Computed values

At the HSE06 level, InY3S6 (R3, no. 146) shows a ΔEf of -1.87 eV/atom.
At the PET-OMAD-S (machine-learned potential) level, NbMo5 (Cmmm) (remark: without LO-TO splitting) shows a highest optical phonon frequency at Γ of 257 cm-1.
At the PBEsol level, IrCo2GeSi2 (P4mm) shows a theoretical energy gap of 0.00 eV.
According to PBEsol, GaNiAuBa (R3m, no. 160) has a K0 of 61 GPa.
According to r2SCAN, BiCuCa2 (Immm, no. 71) has a V/N of 26.5 Å³ per atom.
At the MACE-MPA-0+D3(BJ) (machine-learned potential) level, Al2Au2S3Se (C2, no. 5) shows a lowest optical phonon frequency at Γ (imaginary shown as negative) of -36.73 cm-1.
At the N12 level, Zn4SeTe3 (Pmm2, no. 25) shows an electron band mass of 0.09 m_0.
According to r2SCAN, AlRhRuTi (P4mm, no. 99) has a K0 of 221 GPa.
At the r2SCAN+rVV10 level, Fe5Hf (F-43m, no. 216) (at a pressure of 5 GPa) shows a DOS near EF (about ±0.2 eV) of 0.370 states/eV per atom, a spin polarization near the Fermi level of -31.44 % and a largest on-site spin moment of 3.018 μB.
At the PBEsol level, Y2ScInN4 (P4mm) (-1% biaxial strain in the (001) plane) shows a theoretical energy gap of 0.32 eV.
According to PET-OMat-S (machine-learned potential), Zn2Cd3Se2Te3 (R3m, no. 160) (under biaxial strain of -1.5% in the (0001) plane) (remark: without LO-TO splitting) has a highest optical phonon frequency at Γ of 208 cm-1.
At the DD-r2SCANH level, Pt2SrBaO6 (Amm2, no. 38) (at the lattice parameters of BaCaPt2O6) shows a theoretical smallest valence-to-conduction band gap at the same k-point of 2.611 eV.
At the r2SCAN level, SrB2PtO6 (R-3) (at 4 GPa) shows a V/N of 11.2 Å³ per atom.
At the HSE06 level, Bi2In2CoAg (F222, no. 22) (remark: doubtful: it relaxed to a cell whose proportions differ from the given one's by over 8%; without LO-TO splitting) shows a highest optical phonon frequency at Γ of 158 cm-1.
According to r2SCAN, Cd6SSe2Te3 (P3m1) has a theoretical smallest valence-to-conduction band gap at the same k-point of 0.574 eV.
According to r2SCAN, CdPb3SSe3 (R3m, no. 160) has a ΔEf of -0.67 eV/atom.